First-principles data

Task: estimate the DFT-r2SCAN result for TbFe4Al8 in I4/mmm.
Answer: bulk modulus B 119 GPa

Task: estimate the DFT-r2SCAN result for SrHfTiIr2 in I-4m2.
Answer: bulk modulus B 122 GPa

Q: What does DFT-r2SCAN give for Ag4OF2 in C2/m?
A: The bulk modulus B is 82 GPa.

Q: What does r²SCAN+rVV10 give for orthorhombic SmAsTe in Pnma, #62?
A: The bulk modulus B is 70 GPa.

Q: What does DFT-r2SCAN give for Mn6Ge2CN in P-4m2?
A: The bulk modulus B is 105 GPa.

Q: What does DFT-r2SCAN give for hexagonal Os2Pu in P6_3/mmc, #194?
A: The bulk modulus B is 220 GPa.

Task: estimate the r²SCAN+rVV10 result for monoclinic TaMn2Se6 in C2/m, #12.
Answer: bulk modulus B 36 GPa

Task: estimate the r²SCAN+U result for tetragonal RhNiSr2O6 in I4/m, #87.
Answer: bulk modulus B 148 GPa

Task: estimate the DFT-r2SCAN result for SrMg2InGe in I4mm.
Answer: bulk modulus B 45 GPa

Q: What does DFT-r2SCAN give for triclinic Ca4SiN4 in P-1, #2?
A: The bulk modulus B is 100 GPa.

Q: What does DFT-r2SCAN give for tetragonal Sn2Pt2Rh4B in I4/mmm, #139?
A: The bulk modulus B is 217 GPa.

Q: What does DFT-r2SCAN give for rhombohedral Al3RhZr2 in R-3m, #166?
A: The bulk modulus B is 144 GPa.